Computed values

According to r²SCAN+U, Co$_{2}$AlO$_{4}$ (Imma, no. 74) has a heat of formation of -2.07 eV/atom.